Calculated properties

An O atom (bonded to 2 In, 1 Ga and 1 Zn; 2.66 Å from the defect) at interstitial H (charge +1; as a hydroxyl; nearest metals Ga at 2.4 Å, In at 2.6 Å, In at 2.6 Å, Zn at 2.7 Å and In at 2.8 Å) in amorphous 3:1:2 indium-gallium-zinc oxide was studied in r2SCAN (remark: not checked against measurements; a learned potential made the glass; without the cell's charged background, about 0.2 eV higher per unit of positive charge; with the core hole its sign may differ), where its ΔEB(O 1s, initial state) with respect to the pristine-film O average equals 0.18 eV and its initial-state O 1s core-level binding energy shift relative to the same atom in the defect-free structure equals 0.00 eV.
Within r2SCAN, an O atom (bonded to 1 In, 2 Ga and 1 Zn; to 2 Ga and 1 Zn without the defect; 3.69 Å from the defect) at an O vacancy holding one H (charge -1; as H on metal; the missing O was bonded to 1 Ga and 3 Zn; nearest metals Ga at 1.7 Å, Zn at 1.8 Å, Zn at 2.1 Å, Ga at 3.7 Å and In at 3.7 Å) in amorphous InGaZnO4 of low density (4.75 g/cm³) (remark: not checked against measurements; a learned potential made the glass; it may ionize in a larger cell; metals trap two of the electrons, and in HSE06 such forms are almost never as stable as charge +1; without the cell's charged background, about 0.2 eV higher per unit of positive charge; with the core hole its sign may differ) is found to have a ΔEB(O 1s, initial state) with respect to the pristine-film O average of -0.29 eV and an initial-state O 1s core-level binding energy shift relative to the same atom in the defect-free structure of 0.30 eV.
An O atom (bonded to 3 In and 1 Ga; 3.09 Å from the defect) at an O vacancy holding one H (charge -1; as H on metal; the missing O was bonded to 3 In and 1 Ga; nearest metals Ga at 1.3 Å, In at 1.7 Å, In at 2.6 Å, In at 2.6 Å and In at 3.7 Å) in non-crystalline In-Ga oxide of metal composition In:Ga = 3:1 was studied in r2SCAN (remark: not checked against measurements; a learned potential made the glass; metals trap two of the electrons, and in HSE06 such forms are almost never as stable as charge +1; without the cell's charged background, about 0.2 eV higher per unit of positive charge; with the core hole its sign may differ), where its ΔEB(O 1s, initial state) with respect to the pristine-film O average equals 0.60 eV and its initial-state O 1s core-level binding energy shift relative to the same atom in the defect-free structure equals 0.06 eV.
Within r2SCAN, an O atom (bonded to 1 Ga and 3 Zn; 3.69 Å from the defect) at an O vacancy holding one H (charge +1; as H on metal; the missing O was bonded to 4 Zn; nearest metals Zn at 1.8 Å, Zn at 1.9 Å, Zn at 1.9 Å, Zn at 2.7 Å and Ga at 3.8 Å) in amorphous Ga-Zn oxide (Ga:Zn = 1:5) (remark: not checked against measurements; a learned potential made the glass; without the cell's charged background, about 0.2 eV higher per unit of positive charge; with the core hole its sign may differ) is found to have a ΔEB(O 1s, initial state) with respect to the pristine-film O average of 0.45 eV and an initial-state O 1s core-level binding energy shift relative to the same atom in the defect-free structure of -0.02 eV.
Within r2SCAN, an O atom (bonded to 3 Ga; 3.93 Å from the defect) at interstitial H (charge -1; as a hydroxyl; nearest metals Zn at 2.5 Å, Ga at 2.5 Å, Ga at 2.6 Å, Ga at 2.8 Å and Ga at 3.2 Å) in amorphous 2:3:1 indium-gallium-zinc oxide (remark: not checked against measurements; a learned potential made the glass; metals trap two of the electrons, and in HSE06 such forms are almost never as stable as charge +1; without the cell's charged background, about 0.2 eV higher per unit of positive charge; with the core hole its sign may differ) is found to have a ΔEB(O 1s, initial state) with respect to the pristine-film O average of 0.44 eV and an initial-state O 1s core-level binding energy shift relative to the same atom in the defect-free structure of -0.21 eV.
An O atom (bonded to 3 Ga; 3.64 Å from the defect) at interstitial H (charge -1; as a hydroxyl; nearest metals Ga at 2.4 Å, Ga at 2.4 Å, Ga at 2.5 Å, Ga at 2.5 Å and Ga at 2.6 Å) in non-crystalline Ga-Zn oxide of metal composition Ga:Zn = 2:1 was studied in r2SCAN (remark: not checked against measurements; a learned potential made the glass; metals trap two of the electrons, and in HSE06 such forms are almost never as stable as charge +1; without the cell's charged background, about 0.2 eV higher per unit of positive charge; with the core hole its sign may differ), where its ΔEB(O 1s, initial state) with respect to the pristine-film O average equals -0.34 eV and its initial-state O 1s core-level binding energy shift relative to the same atom in the defect-free structure equals -1.20 eV.
Within r2SCAN, an O atom (bonded to 2 In and 1 Ga; 3.30 Å from the defect) at an O vacancy holding one H (charge +1; as H on metal; the missing O was bonded to 1 In and 3 Zn; nearest metals Zn at 1.8 Å, In at 2.1 Å, Zn at 2.3 Å, Zn at 2.5 Å and Zn at 3.6 Å) in amorphous 1:1:2 indium-gallium-zinc oxide (remark: not checked against measurements; a learned potential made the glass; without the cell's charged background, about 0.2 eV higher per unit of positive charge; with the core hole its sign may differ) is found to have a ΔEB(O 1s, initial state) with respect to the pristine-film O average of 0.02 eV and an initial-state O 1s core-level binding energy shift relative to the same atom in the defect-free structure of 0.10 eV.
Within r2SCAN, an O atom (bonded to 2 In and 2 Zn; 2.63 Å from the defect) at an O vacancy (charge 0; the missing O was bonded to 4 In; nearest metals In at 1.7 Å, In at 1.8 Å, In at 2.5 Å, Zn at 2.9 Å and In at 2.9 Å) in non-crystalline In-Zn oxide of metal composition In:Zn = 1:2 (remark: not checked against measurements; a learned potential made the glass; includes a lasting rearrangement of the glass; with the core hole its sign may differ) is found to have a ΔEB(O 1s, initial state) with respect to the pristine-film O average of 0.38 eV and an initial-state O 1s core-level binding energy shift relative to the same atom in the defect-free structure of 0.25 eV.